Simulation summary

According to HSE, the S–Sn complex (S_O–Sn_Si) in low quartz (silica) (charge +1, spin 1/2, about C1 symmetry, nucleus: S with 1 Si at 2.17 Å and 1 Sn at 2.45 Å, part of the defect and with the most spin) (remark: the isotropic part lacks core polarization) has an isotropic ³³S hyperfine constant of 19.7 MHz and a uniaxial hyperfine constant (A∥ − a)/2 of sulfur-33 of 83.5 MHz.